Computed values

[CCSD(T)-corrected RPA+rSE//r2SCAN+rVV10] SiH4/α-cristobalite SiO2(101) with 4.9 F nm⁻², non-dissociative adsorption, θ = 0.61 nm⁻² (remark: not checked against measurements): adsorption energy E_ads (negative = exothermic) = -0.16 eV
[PBEsol at r2SCAN's lattice] beta-Si3N4 in P63/m, Ti on Si's site next to interstitial H, charge 0, Cs symmetry, local vibrational mode: the highest of 3, mainly a stretch of N-H: wave number within the harmonic approximation = 3201 cm^-1
[HSE06 on r2SCAN geometries] 3C-SiC (space group F-43m) doped with 3.0×10²¹ cm⁻³ P occupying 6.25% of the C sites, periodic charge-neutral doping, pristine r2SCAN lattice constants, SOC not included (remark: this method missed its lab check; the Fermi level is uncertain): E_F − E_V = 2.856 eV
[HSE06 on r2SCAN+rVV10 geometries] isolated slab with 6 metal-atom layers built from bulk P21/c HfO2 in the (011) orientation, bare surfaces (remark: not checked against measurements; the k-mesh can miss a band edge): ionization energy averaged over both surfaces = 7.01 eV, electron affinity referenced to the mean vacuum level of the two surfaces = 1.69 eV, computed band gap E_g (counting any surface states) = 5.32 eV
[r2SCAN-D4//PBE0-D3(BJ)] gas-phase reaction Cu(acac)(PH3) → Cu(acac) + PH3, acac: acetylacetonato (remark: this method missed its lab check): bond dissociation energy at 298 K (as an enthalpy) = 161.8 kJ/mol
[r2SCAN meta-GGA] an O vacancy with added F near the interface of amorphous SiO2 on amorphous InGaZnO4 (model 2), 3.2 Å into the amorphous InGaZnO4 from interface 1 (remark: one site in one model; shallow levels aren't counted; includes a wider rearrangement of the stack): stable charge q between the valence and conduction band edges of a-InGaZnO4 = 1 e
[ωB97M-V//ωB97X-D3(BJ)] gas-phase dissociative ionization e⁻ + SnF4(NMe3) → SnF4⁺ + NMe3 + 2 e⁻ (remark: not checked against measurements): thermodynamic energy threshold E_thr at 0 K = 15.51 eV
[optB88-vdW//rev-vdW-DF2] c-[CCCH2CH2CH(O)CHCH2CH2]* + O* → c-[CCCH2CH2CCH(O)CH2CH2]* + OH* on Ir(211) (remark: the same calculation in rev-vdW-DF2 missed its lab check; a lower path, on which other bonds change too, may exist; a much lower path may exist): barrier height from the separately adsorbed reactants = 2.39 eV
[HSE06 (relaxed in HSE06)] one N atom replacing one O atom in amorphous Ga-Zn oxide (Ga:Zn atomic ratio 5:1), O site, d(Ga–O) = 1.87, 1.93, 1.95 Å in the defect-free cell (remark: a learned potential made the glass; not checked against measurements, and a related check on crystals missed; one site in one model): O vacancy filling energy relative to ½N2 (q = 0 empty, q = -1 filled, E_F at the CBM, negative if exothermic) = -0.88 eV, O vacancy filling energy relative to ½N2 (q = +2 empty, q = -1 filled, E_F at the CBM, negative if exothermic) = -1.70 eV
[B3LYP-D4/C-PCM] the first transition state in the aqueous cleavage of the Si-O bond of Si(OH)2F-OSi(OH)3 (a cluster model of SiO2) by H3PO4 with H3O⁺, 3 further explicit waters, etchant at 1 mol/L, its parts already together, associative path; at this point: Si-O forms: Si–O distance to the leaving group = 1.615 Å, imaginary frequency magnitude = 164 cm^-1, Si-O distance (forming bond) = 2.266 Å, angle between the forming bond and the leaving-group bond = 83 degrees
[CCSD(T)//ωB97X-D3(BJ)] reaction ZrClBr2(g) → ZrBr2(g) + Cl(g) (remark: not checked against measurements): energy required to break the bond at T = 0 K = 5.25 eV
[r2SCAN meta-GGA] amorphous In-Ga-Zn oxide (In:Ga:Zn = 2:1:1), O atom (of a hydroxyl; neighbours In at 2.14 Å (which has 5 O), In at 2.35 Å (6 O), In at 2.41 Å (6 O); H at 0.976 Å; 0.98 Å from the defect) at interstitial H (charge -1; as a hydroxyl; nearest metals In at 2.4 Å, In at 2.6 Å, Zn at 2.6 Å, In at 2.6 Å and In at 3.3 Å) (remark: such values missed their lab check; a learned potential made the glass; it may ionize in a larger cell; metals trap two of the electrons, and in HSE06 such forms are almost never as stable as charge +1): ¹⁷O quadrupolar coupling constant C_Q = -5.17 MHz, electric field gradient asymmetry parameter = 0.66